{"compound": "interstitial H in amorphous In2O3 (in cells of 150 atoms)", "system": "-1 charge state, H–In bond length 1.81 Å, shortest H···O distance 2.56 Å", "method": "r²SCAN", "remark": "a learned potential made the glass; this method's wavenumbers just missed their lab check", "highest-frequency H vibrational mode (harmonic) [cm^-1]": 1472, "Bader charge of H [e]": -0.43}
{"compound": "Ru(0001) surface step HCHO(a) → HCO(a) + H(a) (1.9 MeCp/nm² preadsorbed)", "system": "supercell area of 1.59 nm²", "method": "harmonic transition-state theory on optB88-vdW//rev-vdW-DF2", "remark": "the same calculation in rev-vdW-DF2 missed its lab check on clean surfaces' barriers; any barrier to entering the layer is left out", "common logarithm of the reaction probability per surface collision from the gas phase at 300 °C, layer blocking not included": 0.0}
{"compound": "the reaction Ir(cod)(Cp)* → Ir(cyclo[CH2CH2CHCHCH2CHCHCH])(Cp)* + H* on Ir(100)", "system": "cod: 1,5-cyclooctadiene", "method": "harmonic transition-state theory on rev-vdW-DF2", "remark": "this method missed its lab check on barriers", "base-10 logarithm of the forward reaction rate constant in s⁻¹ at 200 °C": 6.3, "base-10 logarithm of the forward reaction rate constant in s⁻¹ at 300 °C": 7.4, "base-10 logarithm of the forward reaction rate constant in s⁻¹ at 400 °C": 8.2, "base-10 logarithm of the reactive sticking coefficient at 300 °C": 0.0}
{"compound": "dimerized Ge(100) (2×1) fully covered by OH/H pairs, one per dimer, with the OH groups in line along one side of the row", "system": "C atom (in C4H13N2Si; bonded to 3 H and N; one of 4 alike) of the adsorbed product of the step O-H* + SiH(NMe2)3 → O-SiH(NMe2)2* + HNMe2, coverage = 0.78/nm2", "method": "r2SCAN+rVV10", "remark": "the product may have lower forms", "shortest C–H bond length [Å]": 1.09, "maximum bond distance r_max(C–H) [Å]": 1.10, "r(C-N) [Å]": 1.45, "Δz above the uppermost heavy atom of the adsorbate-free surface [Å]": 3.0}
{"compound": "sapphire (Al2O3)", "system": "C_O-H_i associate, total magnetic moment 1 μB for q = -2 and 0 μB for q = -3", "method": "HISS", "remark": "one charge is never the lowest (negative U); the pair isn't bound at some charges; the carrier changes its orbital on the way; from an extrapolated curve; such barriers missed their lab check, and real ones can be far lower", "classical hole capture barrier at charge -3 from the configuration coordinate diagram [eV]": 1.13}
{"compound": "amorphous In-Zn oxide (In:Zn = 2:1)", "system": "O atom (neighbours Zn at 1.97 Å (which has 4 O), Zn at 1.97 Å (4 O), In at 2.17 Å (6 O), In at 2.30 Å (6 O)), defect-free, quenched sample 2, 1 eV broadening, energy scale calibrated to ZnO's measured peak", "method": "r2SCAN with half a core hole", "remark": "not checked against measurements; a learned potential made the glass", "O K-edge XAS peak cross-section (1st of 3 peaks) [Mb]": 1.32, "oxygen K-edge photoabsorption cross section at peak 2 of 3 [Mb]": 0.87, "oxygen K-edge X-ray absorption cross section at peak 3 of 3 [Mb]": 0.51}
{"compound": "Si", "system": "S_Si-Sn_Si associate, charge +1, spin 1/2, about C3v symmetry, nucleus: Sn with 3 Si at 2.53 Å and 1 S at 2.65 Å, part of the defect, 4.03 Å from the atom with the most spin", "method": "HSE", "remark": "probably depends on the cell's size", "net spin within the atom's Voronoi cell [electrons]": 0.067, "integrated s spin density inside the atomic PAW sphere [electrons]": 0.002, "p-orbital spin population in the atom's PAW sphere [electrons]": 0.032}
{"compound": "(100)-oriented Si0.5Ge0.5 with a 2×1 surface whose dimer atoms each carry one H", "system": "etch step (*Ge)(*GeH)(*Si)SiH + Cl2(g) → (*Ge)(*GeH)SiHCl + *SiCl (Cl2 breaking the Si-Si back bond), initial d(Si–H) = 1.49 Å, d(Si–Si) = 2.36 Å, d(Si–Ge) = 2.40 and 2.45 Å at the reacting Si, 2.36 Å bond cleaved, 1.22 nm² supercell", "method": "HSE06-D3(BJ)//r2SCAN+rVV10", "remark": "its k-points omit Γ, so the gap may be too wide; one random arrangement of the alloy", "theoretical gap between the highest occupied and lowest unoccupied levels of the thin slab before reaction, including surface states [eV]": 2.07, "slab valence band maximum (VBM) including surface states, relative to vacuum, before reaction [eV]": -5.27, "lowest unoccupied orbital energy of the initial slab on the absolute vacuum scale [eV]": -3.20, "theoretical thin-slab band gap including surface states after the reaction step and removal of any gaseous product [eV]": 2.12, "E_HOMO of the reacted slab (E_vac = 0, any gas product removed) [eV]": -5.61, "vacuum-referenced energy of the slab's lowest unoccupied state after reaction and desorption of any volatile product [eV]": -3.49}
{"compound": "second transition state in the aqueous oxidation of the Ge-Si bond of GeH2(SiH3)-SiH3 (a cluster model of SiGe) by HO2⁻", "system": "4 further explicit waters, etchant at 1 mol/L, multistep oxidation; at this point: Ge-Si breaks", "method": "ωB97M-V/SMD//B3LYP-D4", "bond order (Wiberg) of the Ge–Si linkage to the departing fragment": 0.19, "intrinsic atomic orbital (IAO) charge on the Ge center [e]": -0.35, "IAO atomic charge on the departing Si atom [e]": 0.92}
{"compound": "Al4Sb3As", "space_group": "P-43m", "system": "Pd on Al's site, an ordered alloy", "method": "r2SCAN+rVV10 with HSE06 band edges", "remark": "spin-orbit coupling matters here, and is left out; less sure for a partly filled d or f shell; a charge may not be stable", "(−/2−) double acceptor level above the valence band [eV]": 1.40, "(−/2−) double acceptor level below the conduction band [eV]": 0.03}
{"compound": "amorphous GeSe2", "system": "reaction Se-Se + CH3OH → Se-OCH3 + H-Se of one molecule with one Se-Se bond, at one 2.31 Å bond picked for a low product, with the attacked Se bonded to 1 Se and 1 Ge, and the leaving Se to 1 Se and 1 Ge at an angle of 108° to the bond", "method": "r2SCAN+rVV10", "remark": "a learned potential made the glass", "theoretical band gap at Γ of the host cell before the molecule is added [eV]": 1.04, "theoretical HOMO–LUMO gap of the reactant-complex cell at Γ [eV]": 1.04, "theoretical Γ-point band gap of the product supercell [eV]": 1.02}
{"compound": "Nb", "space_group": "#229", "system": "Nb interstitial at the 1/2⟨111⟩ edge dislocation, b = 1/2⟨111⟩, line direction ⟨112⟩, slip plane (110), defect spacing of 8.0 Å along the line", "method": "GGA-PBEsol", "distance r from the core center, most stable site [Å]": 1.6, "Voronoi excess volume of its most favourable core site before segregation [%]": 6.3}
{"compound": "TiF3 on a C54 TiSi2(131) surface terminated by both Si and Ti atoms (indexed with a < b < c)", "method": "rev-vdW-DF2", "remark": "this method missed its lab check on binding energies", "harmonic free energy of adsorption at 10 Pa and 200 °C [eV]": -2.55, "harmonic free energy of adsorption at 10 Pa and 300 °C [eV]": -2.27, "harmonic free energy of adsorption at 10 Pa and 400 °C [eV]": -2.00}
{"compound": "interface model of monoclinic HfO2(001) on a-SiO2", "system": "O atom (bonded to 1 Si at 1.59 Å and 1 Hf at 1.99 Å with an angle of 141°; 4.6 Å from the defect's centre; 1.3 Å into the amorphous SiO2 from the interface) at an O vacancy (charge -1; spin moment 1 μB; 0.6 Å into the amorphous SiO2 from the interface) in a stack", "method": "PBEsol ΔSCF on HSE06 geometries", "remark": "atoms' shifts narrowly missed their lab check; one small model of the interface; the mean of any spin-split line; includes this model's interface dipole", "O 1s core-level shift relative to the mean binding energy inside the defect-free monoclinic HfO2 [eV]": -0.33}
{"compound": "La/Al co-substituted Sr5Ti4O13 (Ruddlesden-Popper phase, 1 La replacing Sr and 1 Al replacing Ti in 2 f.u.)", "system": "lowest-energy config. found, stress σ = 0, s.g. C2", "method": "r2SCAN+rVV10", "remark": "not checked against measurements", "ECoN(La)": 11.1, "maximum deviation of lanthanum from its ideal crystallographic position [Å]": 0.13, "average bond length at the Ti sites [Å]": 1.949, "length of the shortest bond to any titanium atom [Å]": 1.884, "ECoN(Ti)": 6, "maximum deviation of titanium from its ideal crystallographic position [Å]": 0.07}
{"compound": "neutral aqueous hydrolysis of In(OH)F(H2O)–OIn(OH)2(H2O) (a cluster mimicking In2O3) at the In–O bond", "system": "neat H₂O, hydrolytic route, 3 added explicit H₂O", "method": "ωB97M-V/C-PCM//B3LYP-D4", "remark": "this method missed its lab check; includes the metal's uptake of water; the metal may hold too few waters; forms with a further bridge, which can be much lower, were left out", "complexation free energy at 25 °C (reactant complex minus separated reactants) [kJ/mol]": -90.1, "Gibbs free energy of activation for In–O bond cleavage at 25 °C relative to the separated reactants [kJ/mol]": -51.1, "relative free energy of the product complex (PC) at 25 °C, with the sum of the isolated reactants set to zero [kJ/mol]": -60.6}
{"compound": "decomposition of chemisorbed or physisorbed CH2NH2 to surface-bound CH2NH and H on Al/Ru-terminated RuAl(110)", "method": "harmonic transition-state theory on rev-vdW-DF2", "remark": "this method missed its lab check on barriers", "base-10 logarithm of the forward reaction rate constant in s⁻¹ at 200 °C": 5.0, "base-10 logarithm of the forward reaction rate constant in s⁻¹ at 300 °C": 6.5, "base-10 logarithm of the forward reaction rate constant in s⁻¹ at 400 °C": 7.6, "300 °C reverse rate constant per site at unit coverages, log10(k/s⁻¹)": 1.3}
{"compound": "NH2 on Mo(321) with preadsorbed ethylbenzene (1.2 molecules/nm²)", "system": "1.67 nm² cell, PhEt: ethylbenzene", "method": "rev-vdW-DF2", "remark": "this method missed its lab check on clean surfaces; the clean surface's cell may differ in width", "change in E_ads with respect to the pristine surface (positive = less strongly bound) [eV]": 0.04}
{"compound": "(0001) surface of β-Si3N4 terminated by NH2 (6.0 nm⁻²) and NH (6.0 nm⁻²)", "system": "etch step (*N)2HfF2 + HF(g) → (*N)HfF3 + *NH (HF breaking the Hf-N back bond; once the site has reacted with 1 HF; Hf in place of the reacting Si atom; the site also has a dative bond to *NH; the site also has a dative bond to *NH2), cell area 1.50 nm²", "method": "r2SCAN+rVV10", "remark": "not checked against measurements", "binding energy of the reactant to the surface (negative if bound) [eV]": -0.86}
{"compound": "amorphous oxide of Ga and Zn in the atomic ratio 2:1", "system": "hydroxyl's O at an O vacancy holding two H (charge +2)", "method": "r²SCAN", "remark": "such values missed their lab check; a learned potential made the glass; some sites include a lasting rearrangement of the glass", "average absolute ¹⁷O quadrupole coupling constant C_Q for 8 sites [MHz]": 6.06, "¹⁷O NMR quadrupolar coupling magnitude abs(C_Q), lowest of 8 sites [MHz]": 4.52, "maximum magnitude of the ¹⁷O quadrupolar coupling constant C_Q over 8 sites [MHz]": 7.81, "standard deviation (1σ) of the magnitude of the ¹⁷O quadrupolar coupling constant C_Q over 8 sites [MHz]": 1.08}
{"compound": "Si2H6 adsorbed on Ni/Si-terminated NiSi(111) precovered with 1.9 dmap per nm²", "system": "1.54 nm² cell, dmap: 1-dimethylamino-2-propoxide", "method": "rev-vdW-DF2", "remark": "an adsorbed state may be short-lived; the layer has a lower arrangement that the search missed", "closest Si(ads)–Ni(surf) contact [Å]": 2.32, "nearest-neighbour distance from adsorbate Si to surface Si [Å]": 2.73, "closest H(ads)–Ni(surf) contact [Å]": 1.58, "longest intra-adsorbate Si-H bond length [Å]": 1.71, "d(Si–Si) in the adsorbate [Å]": 2.36}
{"compound": "amorphous oxide of Ga and Zn in the atomic ratio 1:1", "system": "Ga atom (bonded to 4 O; 3.89 Å from the defect) at interstitial H (charge -1; as H on metal; nearest metals Zn at 1.6 Å, Zn at 1.7 Å, Ga at 3.2 Å, Ga at 3.2 Å and Ga at 3.5 Å)", "method": "r²SCAN", "remark": "such values missed their lab check; a learned potential made the glass; usually not the lowest form at this charge; includes a lasting rearrangement of the glass", "⁷¹Ga NMR quadrupolar coupling parameter C_Q [MHz]": 15.5, "asymmetry ηQ of the quadrupole coupling tensor": 0.70}
{"compound": "OsSi", "space_group": "#221", "system": "freestanding (100) thin film (t = 3.09 nm), 21 atomic layers, Si-terminated on both sides, T = 300 K, transport along [010]", "method": "r²SCAN", "remark": "not checked against measurements; magnetic here, unlike the bulk, perhaps spuriously; functionals differ widely on its moments; another spin state competes", "ballistic conductance divided by width (Gb/W) [G₀/nm]": 17.4, "G_ballistic/A [×10¹⁵ S/m²]": 0.436, "ratio of ballistic conductance per cross-sectional area to that of the bulk": 1.01, "conductivity normalised by its bulk value at the same constant τ": 0.654, "relative contribution of the higher-conductance spin channel to the ballistic conductance [%]": 50}
{"compound": "monoclinic Ga2O3", "system": "Be_Ga-C_O associate, charge +1, at a 4-fold site of Ga, 4-fold site of Ga and a 3-fold site of O, C1 symmetry, local vibrational mode: the highest of 3, mainly a stretch of O-C", "method": "r²SCAN", "fractional contribution of the defect's carbon atom to the kinetic energy of the mode": 0.59, "mode kinetic energy fraction on O at 1.27 Å from the defect's C": 0.40}
{"compound": "GaN", "system": "Sn_Ga-V_Ga associate, charge +1, spin 3/2, about Cs symmetry, nucleus: Sn with 4 N at 1.99 to 2.08 Å, part of the defect, 4.67 Å from the atom with the most spin", "method": "HSE", "remark": "the ground state is unsure; the isotropic part lacks core polarization", "Fermi contact term of the ¹¹⁹Sn hyperfine interaction [MHz]": 16.1, "anisotropic ¹¹⁹Sn hyperfine coupling constant b (A∥ = a + 2b) [MHz]": 0.65}
{"compound": "gaseous GeHEt2", "system": "name: diethylhydridogermanium", "method": "G0W0@ωB97X-D3(BJ)//ωB97X-D3(BJ)", "remark": "not checked against measurements", "binding energy of occupied level 13 counted down from the HOMO, degenerate levels counted once [eV]": 16.8, "binding energy of occupied level 14 counted down from the HOMO, degenerate levels counted once [eV]": 20.4, "binding energy of occupied level 15 counted down from the HOMO, degenerate levels counted once [eV]": 24.1}
{"compound": "product complex of Hf(N(CH3)2)4 + H2O2 → Hf(N(CH3)2)3(OOH) + HN(CH3)2 (gas-phase protolysis)", "system": "calculated as a singlet", "method": "PW6B95-D3(BJ)//ωB97X-D3(BJ)", "remark": "not checked against measurements", "ΔH(298 K) relative to separated reactants [kJ/mol]": -152.6}
{"compound": "clean (-111) face of HfO2 in the monoclinic phase", "system": "C atom (bonded to 3 H and N; C-N 1.45 Å; one of 7 alike) of intact adsorbed Hf(NMe2)4, coverage = 0.76/nm2", "method": "r2SCAN ΔSCF on r2SCAN+rVV10 geometries", "remark": "not checked against measurements", "C 1s core-level shift (CLS) vs. C bonded to 3 H and N in gas-phase TDMAH, averaged over 8 such atoms [eV]": -0.45, "initial-state C 1s binding energy shift vs. C bonded to 3 H and N in gas-phase Hf(NMe2)4, mean of 8 such atoms [eV]": 0.47, "final-state part of the C 1s binding-energy shift vs. the mean of 8 C atoms bonded to 3 H and N in gas-phase Hf(NMe2)4 [eV]": -0.92}
{"compound": "amorphous-phase GeS2", "system": "reaction S-S + HCl → S-Cl + H-S of one molecule with one S-S bond, at one 2.06 Å bond picked for a low transition state, with the attacked S bonded to 1 S and 1 Ge, and the leaving S to 2 S at an angle of 107° to the bond", "method": "r2SCAN+rVV10", "remark": "a learned potential made the glass", "ΔE_ZPE (free gas + empty glass → pre-reactive complex) [eV]": 0.04, "ZPE-corrected minus uncorrected reaction energy (both measured from the free gas and the empty glass) [eV]": 0.07}
{"compound": "gas-phase protolysis Ti(N(CH3)2)3Cp + N2H4 → Ti(N(CH3)2)3(NH2NH) + CpH", "method": "transition-state theory with Eckart tunneling on ωB97M-V//ωB97X-D3(BJ)", "remark": "this method missed its lab check on rates; part of the path wasn't followed, so the barrier may be higher", "log10(k∞/k_coll) at 100 °C": -17.1, "log10(k∞/k_coll) at 200 °C": -14.8, "log10(k∞/k_coll) at 300 °C": -13.2, "log10(k∞/k_coll) at 400 °C": -12.1}
{"compound": "amorphous oxide of Ga and Zn in the atomic ratio 1:5", "system": "Zn atom (bonded to 4 O; 2.40 Å from the defect) at interstitial H (charge +1; as a hydroxyl; nearest metals Zn at 2.4 Å, Zn at 2.5 Å, Zn at 2.5 Å, Zn at 2.6 Å and Zn at 2.8 Å)", "method": "HSE06 on r2SCAN geometries", "remark": "such values missed their lab check; a learned potential made the glass; includes a lasting rearrangement of the glass", "zinc-67 quadrupolar coupling C_Q [MHz]": 28.9}
{"compound": "Nb3Al", "space_group": "#223", "system": "freestanding nanowire (growth direction [111], diameter 0.63 nm), longitudinal transport at 300 K, one 16-atom Al4Nb12 unit per period", "method": "RPBE on rescaled r2SCAN geometries", "remark": "not checked against measurements; partly reconstructed from the ideal cut; functionals differ widely on its moments; its moments gain little, and may vanish with more k-points; gapped, so only thermal carriers conduct and the value is very unsure", "ballistic Landauer conductance [G₀]": 0.258, "G_ballistic/A [×10¹⁵ S/m²]": 0.0630, "ratio of ballistic conductance per cross-sectional area to that of the bulk": 0.0626, "conductivity normalised by its bulk value at the same constant τ": 0.0238}